{"compound": "monoclinic ZrO2", "space_group": "P21/c", "system": "Ga on Zr's site next to Nb on Zr's site, in its lowest form at each charge", "method": "HSE06", "remark": "the pair may not be bound; the supercell may bias an open shell's anisotropy; its two charges lie on unlike sites or axes; not checked against measurements", "transition level above the valence band top at a hydrostatic volume change of -1.5% (-1/-2) [eV]": 4.731, "transition level above the valence band top at a hydrostatic volume change of +1.5% (-1/-2) [eV]": 4.619, "transition level above the valence band top at -2% biaxial strain in the (001) plane (-1/-2) [eV]": 4.922, "transition level above the valence band top at +2% biaxial strain in the (001) plane (-1/-2) [eV]": 4.462, "transition level above the valence band top at -1% strain under uniaxial stress along [100] (-1/-2) [eV]": 4.724, "transition level above the valence band top at +1% strain under uniaxial stress along [100] (-1/-2) [eV]": 4.609}
{"compound": "Ru2Si", "space_group": "Pnma", "system": "free-standing 0.61 nm diameter [100] nanowire, 12 atoms per repeat, as Ru8Si4", "method": "r2SCAN", "remark": "magnetic here, unlike the bulk, perhaps spuriously", "mean change in bond length on relaxing from the ideal cut [%]": -2.6, "largest distance between nuclei across the wire [Å]": 5.8}
{"compound": "Si(111) with every top Si atom bearing a single F", "system": "etch step (*Si)SiF3 + Br(g) → *Si• + SiBrF3(g) (Br• breaking the last Si-Si back bond; once the site has reacted with 2 F2), 1.15 nm² cell", "method": "HSE06-D3(BJ)//r2SCAN+rVV10", "remark": "this method missed its lab check on barriers; an adsorbed atom starts beneath the surface; its electronic state is in doubt; semilocal DFT tends to lower or remove radicals' barriers; without the halogen atom's spin-orbit coupling", "transition-state energy (relative to the separated reactants) [eV]": 0.38}
{"compound": "pristine Si0.5Ge0.5(100) with buckled dimers in a p(2×2) arrangement", "system": "surface Ge atom (bonded to 3 Si, and to Si of the adsorbate; 0.5 Å below the adsorbate-free surface's top heavy atom) beside reacted SiF4 (split into F3Si (on Ge) and F (on Si)), coverage 0.82 per nm²", "method": "r2SCAN ΔSCF on r2SCAN+rVV10 geometries", "remark": "its lab check passed, but had no case like this; one random arrangement of the alloy; a 3p hole stands in for the 3d one; other products may be lower", "core-level Ge 3d5/2 binding energy (from the vacuum level of the adsorbate-free surface, calibrated to one measured line) [eV]": 34.15, "core-level Ge 3d5/2 binding-energy shift (relative to the substrate's own line) [eV]": 0.24, "initial-state part of the Ge 3d5/2 shift (relative to the substrate's own line) [eV]": 0.08, "final-state (screening) part of the Ge 3d5/2 shift (relative to the substrate's own line) [eV]": 0.16}
{"compound": "amorphous In-Zn mixed oxide with a molar In-to-Zn ratio of 1:2", "system": "Zn atom (bonded to 4 O; 3.82 Å from the defect) at an O vacancy with one H 2.5 Å away (charge -1; as H on metal; the missing O was bonded to 1 In and 3 Zn; the metals nearest to the vacant site are In at 1.6 Å, Zn at 1.8 Å, Zn at 1.8 Å, Zn at 2.1 Å and In at 3.4 Å)", "method": "LAK on r2SCAN geometries", "remark": "such values missed their lab check; a learned potential made the glass; it may ionize in a larger cell; metals trap two of the electrons, and in HSE06 such forms are almost never as stable as charge +1", "quadrupole coupling C_Q of ⁶⁷Zn [MHz]": -20.5}
{"compound": "O2* → 2 O* on Ir(111) with 2.5 nm⁻² of preadsorbed Me-amd", "system": "1.61 nm² cell, Me-amd: N,N'-dimethylacetamidinate", "method": "harmonic transition-state theory on RPBE//rev-vdW-DF2", "remark": "any barrier to entering the layer is left out", "log10 of the reaction probability per collision from the gas (300 °C, if the layer doesn't block it)": 0.0}
{"compound": "interstitial Zn near the interface of amorphous Al2O3 on amorphous InGaZn4O7", "system": "0.7 Å into the amorphous Al2O3 from interface 1, bonded to 4 O at charge +2", "method": "HSE06", "remark": "one site in one model; shallow levels aren't counted; includes a wider rearrangement of the stack", "stable charge across the gap of amorphous InGaZn4O7 [e]": 2}
{"compound": "AlClF2 adsorbed on Al-terminated NiAl(100)", "method": "optB88-vdW//rev-vdW-DF2", "remark": "the same calculation in rev-vdW-DF2 missed its lab check on binding energies", "harmonic free energy of adsorption at 10 Pa (200 °C) [eV]": -1.49, "harmonic free energy of adsorption at 10 Pa (300 °C) [eV]": -1.23, "harmonic free energy of adsorption at 10 Pa (400 °C) [eV]": -0.97}
{"compound": "HfO2", "space_group": "Pca21", "system": "Mg on Hf's site next to Mg on Hf's site, charge -1, spin 1/2, about C1 symmetry, nucleus: Mg with 6 O at 2.05 to 2.30 Å, part of the defect, 3.19 Å from the atom with the most spin", "method": "DD-PBE0 on HSE06 geometries", "remark": "this charge is never the stable one; the electron may be partly the host's own", "quadrupole coupling eQVzz/h of ²⁵Mg [MHz]": -7.76, "net spin on the atom (in its Voronoi cell) [electrons]": 0.009}
{"compound": "hydroxylated α-Al2O3(0001) with a bridging OH density of 15.3 nm⁻²", "system": "band of the bend of OH bonded to two Al (the 2nd highest in wavenumber of 4 such; 2 modes per cell) at the reacting site after the step O-H* + Si(nPr)Cl3 → O-Si(nPr)Cl2* + HCl, 1.4 nm² cell", "method": "r2SCAN+rVV10", "remark": "such values missed their lab check in r2SCAN+rVV10; the product may have lower forms; less sure, as it couples to atoms that were held", "harmonic wavenumber of the band's lowest mode [cm-1]": 876, "harmonic wavenumber of the band's highest mode [cm-1]": 884}
{"compound": "Mn at the (21-31) twin boundary in hcp Ru", "system": "substituting on the most open Ru site, one solute atom per 0.93 nm²", "method": "r2SCAN", "remark": "this method missed its lab check", "segregation energy from a substitutional site in bulk Ru (negative if bound) [eV]": -0.29}
{"compound": "amorphous HfO2 on an amorphous In3GaZn2O8 substrate", "system": "O atom (bonded to 1 H at 0.97 Å, 2 Hf at 2.16 to 2.27 Å and 1 Zn at 2.19 Å; bonded to the added H; 1.0 Å into the amorphous HfO2 from the interface) at an O vacancy with added 2 H (charge +4; 0.7 Å into the amorphous HfO2 from the interface) in a stack", "method": "PBEsol ΔSCF on HSE06 geometries", "remark": "atoms' shifts narrowly missed their lab check; one small model of the interface; includes a wider rearrangement of the stack; the passivant doesn't stay bonded at the defect", "core-level O 1s binding-energy shift (relative to the mean line inside the amorphous HfO2 without the defect) [eV]": 1.90, "initial-state part of the O 1s shift (relative to the mean line inside the amorphous HfO2 without the defect) [eV]": 1.25, "final-state (screening) part of the O 1s shift (relative to the mean line inside the amorphous HfO2 without the defect) [eV]": 0.65}
{"compound": "adsorbate-free Rh(111)", "system": "band of the rock of CH2 bonded to C and two Rh (one mode per cell) at the reacting site before the step Et* + H* → C2H6 (earlier: C2H6 dissociates at a bond to H), 1.0 nm² cell", "method": "rev-vdW-DF2", "remark": "such values missed their lab check in r2SCAN+rVV10", "harmonic wavenumber [cm-1]": 551}
{"compound": "c-BAs", "system": "point defect Hf_i, in the lowest form on its migration path", "method": "DD-r2SCAN", "remark": "not checked against measurements", "relaxation volume (charge 0) [Å³]": 27.7}
{"compound": "amorphous In-Ga-Zn oxide (In:Ga:Zn = 2:1:1)", "system": "Ga atom (bonded to 4 O; 2.68 Å from the defect) at interstitial H (charge +1; as a hydroxyl; nearest metals Zn at 2.5 Å, In at 2.5 Å, Ga at 2.7 Å, In at 2.7 Å and In at 2.9 Å)", "method": "HSE06 on r2SCAN geometries", "remark": "such values missed their lab check; a learned potential made the glass; includes a lasting rearrangement of the glass", "quadrupole coupling C_Q of ⁷¹Ga [MHz]": 17.5}
{"compound": "gaseous SiCpF2", "system": "name: (cyclopentadienyl)difluorosilicon", "method": "binary-encounter-Bethe (BEB) theory on G0W0 levels//ωB97X-D3(BJ)", "remark": "not checked against measurements", "electron-impact ionization rate coefficient (Maxwellian electrons, kT = 2 eV) [m³/s]": 4.5e-16, "electron-impact ionization rate coefficient (Maxwellian electrons, kT = 3 eV) [m³/s]": 3.3e-15, "electron-impact ionization rate coefficient (Maxwellian electrons, kT = 5 eV) [m³/s]": 2.1e-14, "electron-impact ionization rate coefficient (Maxwellian electrons, kT = 10 eV) [m³/s]": 1.1e-13}
{"compound": "Ca/W co-substituted Pca2₁ Hf0.5Zr0.5O2 (Ca on 3.12% of cation sites, W on 3.12% of cation sites)", "system": "stress-free, one quasi-random Hf15Zr15CaWO64 cell, single domain, axis 1 the long one and 3 along the polarization as counted from fluorite", "method": "LDA", "remark": "not checked against measurements", "piezoelectric constant e33 [C/m²]": -1.63, "piezoelectric constant e31 [C/m²]": -1.45, "piezoelectric constant e32 [C/m²]": -1.52, "piezoelectric constant e15 [C/m²]": -0.19, "piezoelectric constant e24 [C/m²]": 0.74}
{"compound": "amorphous In-Zn mixed oxide with a molar In-to-Zn ratio of 1:3", "system": "O atom (bonded to 2 In and 1 Zn; 2.60 Å from the defect) at an O vacancy holding one H (charge +1; as H on metal; the missing O was bonded to 3 In and 1 Zn; nearest metals In at 2.0 Å, In at 2.3 Å, Zn at 2.6 Å, In at 2.7 Å and In at 3.6 Å)", "method": "r2SCAN", "remark": "not checked against measurements; a learned potential made the glass; without the cell's charged background, about 0.2 eV higher per unit of positive charge; with the core hole its sign may differ", "initial-state O 1s binding-energy shift (relative to its element's mean in the defect-free film) [eV]": -0.41, "initial-state O 1s binding-energy shift (relative to the same atom without the defect) [eV]": 0.05}
{"compound": "the aqueous cleavage of the Si-Si bond of Si(OH)3-SiH3 (a cluster model of silicon) by HF2⁻", "system": "6 further explicit waters, etchant at 1 mol/L, associative path", "method": "ωB97M-V/SMD//B3LYP-D4", "remark": "this method missed its lab check", "Gibbs energy of the intermediate relative to the separated reactants (adduct, 25 °C) [kJ/mol]": 32.7}
{"compound": "2H-WS2 (space group P63/mmc) doped with 2.3×10²¹ cm⁻³ tellurium occupying 6.25% of the sulfur sites", "system": "bulk layered crystal, periodic array of neutral dopants, at the undoped r2SCAN+rVV10 lattice, no spin-orbit coupling", "method": "TASK on r2SCAN+rVV10 geometries", "remark": "not checked against measurements", "shift of the valence band edge on doping (aligned at the host's cores) [eV]": 0.062, "spectral weight kept by the valence band edge [%]": 95, "share of the valence band edge on Te [%]": 1.3, "shift of the conduction band edge on doping (aligned at the host's cores) [eV]": -0.067, "spectral weight kept by the conduction band edge [%]": 94, "share of the conduction band edge on Te [%]": 4.2}
{"compound": "rock-salt ZrN", "space_group": "Fm-3m, No. 225", "system": "Pd_Zr–V_Zr center, in the lowest form on its migration path", "method": "RPBE", "remark": "a rival form or path lies close; not checked against measurements", "relaxation volume [Å³]": 1.1}
{"compound": "amorphous phase of In-Ga-Zn-O with 2:1:2 cation stoichiometry", "system": "Ga atom (bonded to 4 O; 2.92 Å from the defect) at interstitial H (charge -1; as H on metal; nearest metals Zn at 1.6 Å, Ga at 2.9 Å, In at 3.0 Å, Zn at 3.0 Å and In at 3.5 Å)", "method": "r2SCAN", "remark": "such values missed their lab check; a learned potential made the glass; usually not the lowest form at this charge; the sign means little, as η is near 1", "quadrupole coupling C_Q of ⁷¹Ga [MHz]": -20.3, "field-gradient asymmetry η": 0.92}
{"compound": "Ni3Si", "space_group": "Pm-3m, No. 221", "system": "one I atom captured by the Ni monovacancy, I next to 11 Ni and 1 Si, one Si atom moved from its own site to a site of Ni", "method": "r2SCAN", "shortest I-Ni distance [Å]": 2.44, "shortest I-Si distance [Å]": 2.76, "distance of I from the nearest ideal Si site (a vacated one) [Å]": 0.17}
{"compound": "BPSG oxide with atomic ratios B/Si = 3/14 and P/Si = 2/14 (simulation cell Si28B6P4O75)", "system": "reaction Si-O + HBr → Si-Br + H-O of one molecule with one Si-O bond, lowest found in a search over such bonds", "method": "PBE0-D3(BJ) on r2SCAN+rVV10 geometries", "remark": "the same calculation in r2SCAN+rVV10 missed its lab check on reaction energies; the glass is a bond-switching model", "reaction energy (from the free gas and the empty glass, negative if favourable) [eV]": -0.22}